DFT-HSE06 run on HfRuCoAl in F-43m, Ga_{Al}, 1 in 8 finished: density of states within about 0.4 eV of the Fermi level = 0.033 states/eV per atom
WC+SOC run on Nb3Ir in Pm-3n, Lu_{Ir}, 25% Lu finished: density of states within about 0.4 eV of the Fermi level = 0.916 states/eV per atom
DFT-r2SCAN run on YRh3P in I4mm, Ag_{Rh} (12-fold site), 1 in 15 finished: density of states within about 0.4 eV of the Fermi level = 0.468 states/eV per atom
MS-PBEl run on BaPtSi3 in I4mm, V_{Pt}^0, 25-atom cell finished: density of states within about 0.4 eV of the Fermi level = 0.319 states/eV per atom
DFT-r2SCAN run on ZrPtSe2Te2 in P3m1, Zr_{Pt}^0 (next to 3 Se and 3 Te), 36-atom cell finished: density of states within about 0.4 eV of the Fermi level = 0.326 states/eV per atom
DFT-r2SCAN run on Zr5Sb3Se in P63/mcm, As_{Sb}, 1 in 12 finished: density of states within about 0.4 eV of the Fermi level = 0.557 states/eV per atom
r2SCAN+SOC run on VW in Pm-3m, Mo substituting for V, 1 in 16 finished: density of states within about 0.4 eV of the Fermi level = 0.827 states/eV per atom
DFT-HSE06 run on PtNi7Ge5Si3 in Pm, Cu_{Ni} (site 2 of 7), 1 in 14 finished: density of states within about 0.4 eV of the Fermi level = 0.233 states/eV per atom
v2-sregTM run on MgSc2Ge2 in P4/mbm finished: density of states within about 0.4 eV of the Fermi level = 0.359 states/eV per atom
DFT-r2SCAN run on VIr5 in Amm2 finished: density of states within about 0.4 eV of the Fermi level = 0.846 states/eV per atom
DFT-HSE06 run on La4Ti2Zn2Bi3AsO4 in Fmm2 finished: density of states within about 0.4 eV of the Fermi level = 0.378 states/eV per atom
WC run on Fe2Rh8PtAuGa4 in I4/mmm finished: density of states within about 0.4 eV of the Fermi level = 0.802 states/eV per atom, spin polarisation near the Fermi level = 7.48 %, largest spin moment on one atom = 3.020 μB
DFT-HSE06 run on TiNi4Al5 in P4/mmm, Ag substituting for Ni (site 2 of 2), 1 in 16 finished: density of states within about 0.4 eV of the Fermi level = 0.343 states/eV per atom
DFT-PBEsol run on CoNi3Si4 in R3 finished: density of states within about 0.4 eV of the Fermi level = 0.317 states/eV per atom
DFT-PBEsol run on AgCu2O4 in P-1 finished: density of states within about 0.4 eV of the Fermi level = 0.460 states/eV per atom
SG4 run on BaIr2Ga9 in P6/mmm, Pt substituting for Ir, 1 in 4 finished: density of states within about 0.4 eV of the Fermi level = 0.226 states/eV per atom